With DFT (PBE), we obtain for Al2InN3 (aluminum indium nitride) (Cmc21, No. 36) a polycrystalline transverse sound velocity of 4.450 km s⁻¹ and a θ_D^el of 640.5 K. Calculations on Zn3Ag5 (Amm2) with DFT (r2SCAN) (remark: doubtful: the cell and its end members may not have kept one structure) yield an enthalpy of mixing ΔH_mix with respect to pure P63/mmc zinc and P63/mmc silver of -17.85 meV per atom. Calculations on Mg2CdZnO4 (R3m) with DFT (PBE) yield an orientationally averaged effective hole mass (harmonic average) of 1.172 mₑ, a Voigt–Reuss–Hill shear modulus of 70.80 GPa, a polycrystalline Young's modulus (Hill) of 182.9 GPa, a C11 of 247.2 GPa and a C12 of 97.59 GPa. Calculations on Si3CGe2 (I-4m2, No. 119) with GFN1-xTB (tight binding) yield a DOS within ~0.4 eV of E_F of 0.077 states/eV per atom. Calculations on CaMgSnPBr3 (Pmmm, No. 47) with DFT (LDA) yield a DOS within ~0.4 eV of E_F of 0.121 states/eV per atom. With PET-MAD-S 1.6 (machine-learned potential), we obtain for the (010) surface of WMo4 intermetallic (Fmmm, No. 69) (4.4 Å thick film) a surface energy σ of 2.94 J/m2. Calculations on substitutional silicon on the antimony site (Si_Sb) in In2PSb (P-4m2, No. 115) (1 in every 8 substituted) with DFT (PBEsol) yield an a-axis length of 4.351 angstrom, a c of 6.185 angstrom, an avg. dopant–NN distance (4 neighbors) of 2.560 angstrom and a per-atom volume change ΔV/V_0 of -1.615 %. Calculations on a GaAlNP(11-20) slab (P3m1, No. 156) (5.2 Å thick film) with DFT (PBEsol) yield a surface energy σ of 0.77 J/m2. Calculations on a GeSiO4(100) slab (P21, No. 4) (4.3 Å thick film) with HSE06@PBE yield an IP of 9.72 eV. Calculations on a (110)-oriented film of CoFe intermetallic (about 10 Å thick, with titanium in place of the outermost iron) with DFT (PBE) (remark: doubtful) yield a work function of 4.17 eV. With PET-OMat-S+D3(BJ) (machine-learned potential), we obtain for PbTiCl3I3 (P3, No. 143) a Voigt–Reuss–Hill shear modulus of 3.79 GPa, a polycrystalline Young's modulus (Hill) of 9.88 GPa, a C11 of 18.54 GPa, a C12 of 7.25 GPa, a C13 of 1.87 GPa and a C33 of 17.51 GPa. With DFT (LDA), we obtain for a neutral oxygen vacancy (V_O) (next to 1 Hf and 1 Zr) in HfZr3O8 (hafnium zirconium oxide) (I-42m, No. 121) (simulation box of 24 atoms) a calculated largest eigenvalue gap in the neighborhood of the Fermi level of 2.639 eV and a calculated gap between the highest occupied and lowest unoccupied levels of 0.937 eV. Calculations on In2AlGaO6 (R3) with GW (G0W0@PBE) yield a calculated band gap E_g of 3.74 eV. Calculations on a (111) film of Cd (about 13 Å thick, with Ge for the outermost Cd) with rSCAN (remark: doubtful) yield a DOS within ~0.2 eV of E_F of 0.346 states/eV per atom. With DFT (LDA), we obtain for an AlB2-type HfB2(11-20) slab (P6/mmm, No. 191) (6.3 Å thick film) (remark: doubtful: it includes the strain energy of another functional's geometry) a surface energy σ of 4.15 J/m2. Calculations on substitutional titanium on the scandium site (Ti_Sc) in ScHf3 intermetallic (P63/mmc, No. 194) (1 in every 6 substituted) with DFT (PBE) yield an a-axis length of 6.412 angstrom, a c of 5.033 angstrom, an avg. dopant–NN distance (12 neighbors) of 3.131 angstrom and a per-atom volume change ΔV/V_0 of -1.136 %. With DFT (PBE), we obtain for a GeTe(001) slab (Pnma, No. 62) (4.3 Å thick film) an IP of 4.58 eV. Calculations on a wurtzite-derived MgGeN2(010) slab (6.6 Å thick film) with DFT (PBE) yield an IP of 5.40 eV. With DFT (PBEsol), we obtain for CaB3C3 (R3m) an a-axis length of 6.518 angstrom and a c of 5.658 angstrom. With DFT (PBEsol), we obtain for a (10-10)-oriented film of CrFe2 intermetallic (~10 Å thick ({211} of the parent cubic lattice), outermost Fe replaced by Ni) a mean distance to the closest neighbouring atom of 2.358 angstrom, an out-of-plane distance between the outermost atoms of 8.890 angstrom and a separation between a replacement atom and the closest atom in the rest of the thin film of 2.315 angstrom. Calculations on Zr substituting for Nb in TiNbCuAl5 (P4/mmm) (1 in 4) with DFT (r2SCAN) yield an a-axis length of 3.833 angstrom, a c of 8.551 angstrom, an avg. dopant–NN distance (12 neighbors) of 2.917 angstrom and a per-atom volume change ΔV/V_0 of 1.770 %. Calculations on a neutral phosphorus vacancy (V_P) (next to 2 Ca, 4 Cd and 1 Sr) in SrCaCd4P4 (strontium calcium cadmium phosphide) (C2/m, No. 12) (simulation box of 30 atoms) with revPBE+D3(BJ) yield a calculated largest eigenvalue gap in the neighborhood of the Fermi level of 0.547 eV and a calculated gap between the highest occupied and lowest unoccupied levels of 0.000 eV. With DFT (PBE), we obtain for neutral antisite nickel on the iron sublattice (Ni_Fe) in FeNi2O4 (iron nickel oxide) (I41/amd, No. 141) (simulation box of 28 atoms) (remark: doubtful) a largest atomic spin magnetic moment of 3.435 μ_B. With DFT (PBE), we obtain for neutral copper at an interstitial site (Cu_i) in NaLiTaNbO6 (C2, No. 5) (simulation box of 30 atoms) a maximum atomic displacement in the host lattice of 0.141 angstrom.